{"formula": "amorphous In-Ga-Zn oxide (In:Ga:Zn = 1:3:6)", "case": "O atom (bonded to 1 In, 1 Ga and 1 Zn; 3.33 Å from the defect) at an O vacancy (charge 0; the missing O was bonded to 1 In and 2 Zn; nearest metals Zn at 1.6 Å, Zn at 1.7 Å, In at 1.9 Å, Zn at 3.0 Å and Zn at 3.0 Å)", "xc": "r2SCAN", "remark": "such values missed their lab check; a learned potential made the glass", "¹⁷O C_Q [MHz]": 5.14, "ηQ": 0.51}
{"formula": "amorphous InGaZnO4 with a low mass density of 5.53 g cm⁻³", "case": "O atom (bonded to 2 In and 1 Ga at 1.85 to 2.13 Å), defect-free, melt-quenched sample 2", "xc": "r2SCAN with semicore states", "remark": "such values missed their lab check; a learned potential made the glass", "¹⁷O C_Q [MHz]": 5.02}
{"formula": "amorphous oxide with a metal composition of In:Ga:Zn = 3:1:1", "case": "O atom (bonded to 3 In and 1 Zn; 3.01 Å from the defect) at an O vacancy holding two H (charge 0; as two H on metals; the missing O was bonded to 3 In and 1 Ga; nearest metals Ga at 1.8 Å, In at 2.3 Å, In at 2.7 Å, In at 2.7 Å and In at 3.4 Å)", "xc": "HSE06 on r2SCAN geometries", "remark": "such values missed their lab check; a learned potential made the glass; the sign means little, as η is near 1", "¹⁷O C_Q [MHz]": -3.18}
{"formula": "amorphous oxide with a metal composition of In:Ga:Zn = 5:1:3", "case": "O atom (bonded to 3 In and 1 Zn; 3.23 Å from the defect) at an O vacancy (charge 0; the missing O was bonded to 2 In and 1 Zn; nearest metals In at 1.4 Å, In at 2.1 Å, Zn at 2.2 Å, In at 3.2 Å and Zn at 3.3 Å)", "xc": "HSE06 on r2SCAN geometries", "remark": "such values missed their lab check; a learned potential made the glass", "¹⁷O C_Q [MHz]": -2.33}
{"formula": "amorphous In-Ga oxide (In:Ga = 1:1)", "case": "O atom (bonded to 3 In and 1 Ga at 1.90 to 2.39 Å), defect-free, quenched sample 4", "xc": "HSE06 on r2SCAN geometries", "remark": "such values missed their lab check; a learned potential made the glass", "¹⁷O C_Q [MHz]": 3.80}
{"formula": "amorphous In-Zn oxide (In:Zn = 5:1)", "case": "O atom (bonded to 2 In and 2 Zn at 1.95 to 2.26 Å), defect-free, quenched sample 1", "xc": "r2SCAN", "remark": "such values missed their lab check; a learned potential made the glass", "¹⁷O C_Q [MHz]": 3.27, "ηQ": 0.66}
{"formula": "amorphous oxide with a metal composition of In:Ga:Zn = 5:1:6", "case": "O atom (bonded to 3 In at 2.08 to 2.14 Å), defect-free, melt-quenched sample 3", "xc": "HSE06 on r2SCAN geometries", "remark": "such values missed their lab check; a learned potential made the glass", "¹⁷O C_Q [MHz]": 3.85}
{"formula": "In-Zn-O in the amorphous phase (In:Zn at. ratio 2:1)", "case": "O atom (bonded to 3 In; 3.17 Å from the defect) at interstitial H (charge -1; as H on metal; nearest metals In at 1.9 Å, In at 2.1 Å, In at 3.6 Å, In at 3.7 Å and In at 3.8 Å)", "xc": "HSE06 on r2SCAN geometries", "remark": "such values missed their lab check; a learned potential made the glass; usually not the lowest form at this charge", "¹⁷O C_Q [MHz]": 5.34}
{"formula": "amorphous oxide with a metal composition of In:Ga:Zn = 3:2:1", "case": "O atom (bonded to 4 In; 2.70 Å from the defect) at interstitial H (charge -1; as H on metal; nearest metals In at 1.9 Å, In at 1.9 Å, Zn at 2.7 Å, In at 3.2 Å and In at 3.3 Å)", "xc": "HSE06 on r2SCAN geometries", "remark": "such values missed their lab check; a learned potential made the glass; usually not the lowest form at this charge", "¹⁷O C_Q [MHz]": -3.49}
{"formula": "amorphous oxide with a metal composition of In:Ga:Zn = 2:1:1", "case": "O atom (bonded to 2 In, 1 Ga and 1 Zn; 2.53 Å from the defect) at an O vacancy (charge 0; the missing O was bonded to 3 In and 1 Ga; nearest metals In at 1.5 Å, In at 1.9 Å, Ga at 2.4 Å, In at 2.8 Å and Zn at 3.2 Å)", "xc": "LAK on r2SCAN geometries", "remark": "such values missed their lab check; a learned potential made the glass; includes a lasting rearrangement of the glass", "¹⁷O C_Q [MHz]": -2.72}
{"formula": "amorphous oxide with a metal composition of In:Ga:Zn = 1:3:2", "case": "O atom (bonded to 1 In, 1 Ga and 1 Zn; 3.29 Å from the defect) at an O vacancy holding two H (charge +2; as one H on metal and a hydroxyl; the missing O was bonded to 1 In, 1 Ga and 2 Zn; nearest metals Ga at 1.7 Å, Zn at 2.1 Å, Zn at 2.3 Å, In at 2.8 Å and Ga at 3.5 Å)", "xc": "HSE06 on r2SCAN geometries", "remark": "such values missed their lab check; a learned potential made the glass", "¹⁷O C_Q [MHz]": 5.36}
{"formula": "amorphous oxide with a metal composition of In:Ga:Zn = 2:1:2", "case": "O atom (bonded to 2 In, 1 Ga and 1 Zn at 1.91 to 2.32 Å), defect-free, melt-quenched sample 2", "xc": "HSE06 on r2SCAN geometries", "remark": "such values missed their lab check; a learned potential made the glass; the sign means little, as η is near 1", "¹⁷O C_Q [MHz]": 2.76}
{"formula": "amorphous oxide with a metal composition of In:Ga:Zn = 2:2:1", "case": "O atom (neighbours Zn at 1.97 Å (which has 4 O), In at 2.10 Å (5 O), In at 2.15 Å (5 O), In at 2.55 Å (6 O); 3.25 Å from the defect) at interstitial H (charge -1; as H on metal; nearest metals Ga at 1.6 Å, In at 2.7 Å, Zn at 2.8 Å, In at 3.1 Å and Ga at 3.5 Å)", "xc": "HSE06 on r2SCAN geometries", "remark": "such values missed their lab check; a learned potential made the glass; usually not the lowest form at this charge; includes a lasting rearrangement of the glass", "¹⁷O C_Q [MHz]": 3.50, "ηQ": 0.56}
{"formula": "amorphous Ga2O3", "case": "O atom (bonded to 3 Ga; 3.94 Å from the defect) at interstitial H (charge -1; as a hydroxyl; nearest metals Ga at 2.4 Å, Ga at 2.7 Å, Ga at 3.6 Å, Ga at 3.7 Å and Ga at 3.7 Å)", "xc": "HSE06 on r2SCAN geometries", "remark": "such values missed their lab check; a learned potential made the glass; metals trap two of the electrons, and in HSE06 such forms are almost never as stable as charge +1", "¹⁷O C_Q [MHz]": 5.88}
{"formula": "amorphous In-Ga oxide (In:Ga = 2:1)", "case": "O atom (bonded to 4 In; 2.59 Å from the defect) at interstitial H (charge -1; as H on metal; nearest metals In at 1.9 Å, In at 1.9 Å, Ga at 2.5 Å, Ga at 2.6 Å and In at 3.2 Å)", "xc": "r2SCAN", "remark": "such values missed their lab check; a learned potential made the glass; usually not the lowest form at this charge; includes a lasting rearrangement of the glass", "¹⁷O C_Q [MHz]": -1.98, "ηQ": 0.60}
{"formula": "amorphous oxide with a metal composition of In:Ga:Zn = 1:1:4", "case": "O atom (bonded to 1 Ga and 2 Zn; 3.26 Å from the defect) at an O vacancy holding two H (charge +2; as one H on metal and a hydroxyl; the missing O was bonded to 1 In and 3 Zn; nearest metals Zn at 1.9 Å, Zn at 2.0 Å, Zn at 2.4 Å, In at 2.6 Å and Ga at 3.1 Å)", "xc": "LAK on r2SCAN geometries", "remark": "such values missed their lab check; a learned potential made the glass", "¹⁷O C_Q [MHz]": 4.32}
{"formula": "amorphous oxide with a metal composition of In:Ga:Zn = 2:1:3", "case": "O atom (bonded to 1 In and 2 Zn; 3.74 Å from the defect) at an O vacancy holding one H (charge -1; as H on metal; the missing O was bonded to 1 In, 2 Ga and 1 Zn; nearest metals Ga at 1.3 Å, In at 1.7 Å, Zn at 2.7 Å, Ga at 3.1 Å and Zn at 3.3 Å)", "xc": "LAK on r2SCAN geometries", "remark": "such values missed their lab check; a learned potential made the glass; metals trap two of the electrons, and in HSE06 such forms are almost never as stable as charge +1", "¹⁷O C_Q [MHz]": 4.30}
{"formula": "Ga-Zn-O in the amorphous phase (Ga:Zn at. ratio 2:1)", "case": "O atom (bonded to 1 Ga and 2 Zn at 1.85 to 1.92 Å), defect-free, melt-quenched sample 1", "xc": "HSE06 on r2SCAN geometries", "remark": "such values missed their lab check; a learned potential made the glass", "¹⁷O C_Q [MHz]": 4.74}
{"formula": "amorphous In2O3 (a-In2O3)", "case": "O atom (bonded to 3 In; to 4 In without the defect; 3.74 Å from the defect) at interstitial H (charge -1; as a hydroxyl; nearest metals In at 2.6 Å, In at 2.7 Å, In at 2.8 Å, In at 2.9 Å and In at 2.9 Å)", "xc": "HSE06 on r2SCAN geometries", "remark": "such values missed their lab check; a learned potential made the glass; it may ionize in a larger cell; metals trap two of the electrons, and in HSE06 such forms are almost never as stable as charge +1; includes a lasting rearrangement of the glass", "¹⁷O C_Q [MHz]": 2.77}
{"formula": "In-Zn-O in the amorphous phase (In:Zn at. ratio 1:1)", "case": "O atom (bonded to 1 In and 3 Zn at 1.98 to 2.14 Å), defect-free, melt-quenched sample 2", "xc": "LAK on r2SCAN geometries", "remark": "such values missed their lab check; a learned potential made the glass", "¹⁷O C_Q [MHz]": -2.04}
{"formula": "amorphous In-Ga-Zn oxide (In:Ga:Zn = 3:1:2)", "case": "O atom (bonded to 2 In and 2 Ga at 1.86 to 2.52 Å), defect-free, quenched sample 3", "xc": "r2SCAN with semicore states", "remark": "such values missed their lab check; a learned potential made the glass", "¹⁷O C_Q [MHz]": 3.73}
{"formula": "amorphous oxide with a metal composition of In:Ga:Zn = 1:4:1", "case": "O atom (bonded to 3 Ga; to 3 Ga and 1 Zn without the defect; 3.07 Å from the defect) at an O vacancy (charge +2; the missing O was bonded to 1 In and 2 Ga; nearest metals Ga at 2.4 Å, In at 2.5 Å, Ga at 2.9 Å, Ga at 2.9 Å and Ga at 3.3 Å)", "xc": "HSE06 on r2SCAN geometries", "remark": "such values missed their lab check; a learned potential made the glass", "¹⁷O C_Q [MHz]": 4.94}
{"formula": "In-Ga-O in the amorphous phase (In:Ga at. ratio 1:5)", "case": "O atom (bonded to 1 In and 2 Ga; 2.50 Å from the defect) at an O vacancy holding one H (charge -1; as H on metal; the missing O was bonded to 1 In and 3 Ga; nearest metals Ga at 1.5 Å, Ga at 2.1 Å, Ga at 2.1 Å, In at 2.3 Å and In at 3.5 Å)", "xc": "r2SCAN", "remark": "such values missed their lab check; a learned potential made the glass; metals trap two of the electrons, and in HSE06 such forms are almost never as stable as charge +1", "¹⁷O C_Q [MHz]": 3.40, "ηQ": 0.72}
{"formula": "amorphous In-Ga-Zn oxide (In:Ga:Zn = 4:2:3)", "case": "O atom (bonded to 2 Ga and 1 Zn; to 2 Ga and 2 Zn without the defect; 1.96 Å from the defect) at interstitial H (charge +1; as a hydroxyl; nearest metals Ga at 2.4 Å, Zn at 2.5 Å, In at 2.5 Å, Zn at 2.7 Å and In at 2.7 Å)", "xc": "LAK on r2SCAN geometries", "remark": "such values missed their lab check; a learned potential made the glass", "¹⁷O C_Q [MHz]": 3.48}